Simulation summary

[DFT (PBEsol)] MgAg6Cl8 (Fm-3m), -1.6% biaxial strain in the (110) plane: energy relative to the unstrained cell = 1.400 meV/atom, mean in-plane stress, positive in tension = -0.646 GPa
[DFT (PBE)] BaGaBO3F2 (P63/m) (remark: doubtful: it includes the strain energy of another functional's geometry): formation energy = -2.74 eV per atom